Computed values

DFT-PBEsol predicts that Bi4MgO12Zn (space group #6) (under biaxial strain of +1.6% in the (001) plane) has an energy relative to the unstrained cell of 4.148 meV/atom and a mean in-plane stress, positive in tension of 3.014 GPa.

DFT-PBEsol predicts that a 2D slab of Sb2Se2Te has an ionization potential of 5.43 eV.

DFT-PBE predicts that Al2GaInN12Sc8 (space group #2) (under biaxial strain of -3% in the (001) plane) has a volume of 10.5 Å³ per atom.

SCAN predicts that CMoNTa (space group #25) (remark: doubtful: it includes the strain energy of another functional's geometry) has an energy of formation of -0.63 eV per atom.

MACE-MPA-0 (machine-learned potential) gives IrNi3Si8 (space group #123) a shear modulus (Hill average) of 45.87 GPa, a Young's modulus (Hill average) of 126.2 GPa, an elastic constant C11 of 226.4 GPa, an elastic constant C12 of 128.3 GPa, an elastic constant C13 of 147.1 GPa and an elastic constant C33 of 226.2 GPa.

DFT (LDA) gives GePt8Si3 (space group #10) (remark: doubtful: it includes the strain energy of another functional's geometry) an energy of formation of -0.66 eV per atom.

PET-OMat-S (machine-learned potential) predicts that Al5Ti2W (space group #25) (under biaxial strain of +1% in the (001) plane) has an energy relative to the unstrained cell of 1.625 meV/atom and a mean in-plane stress, positive in tension of 1.642 GPa.

PET-OMat-S+D3(BJ) (machine-learned potential) predicts that GeLi8O6 (space group #148) (under biaxial strain of +0.8% in the (0001) plane) has an energy relative to the unstrained cell of 0.760 meV/atom and a mean in-plane stress, positive in tension of 1.866 GPa.